DFT results

According to PBEsol+DMFT at 600 K, paramagnetic, tetragonal MnNaAs [P4/nmm] (double counting: following, kelvin: 600) has a theoretical paramagnetic-phase band gap from dynamical mean-field theory of 0.8 eV, a max. long-lived local moment m_z (DMFT, PM phase) of 4.5 μ_B and a highest DMFT-calculated instantaneous local moment along the quantization axis of 4.60 μ_B.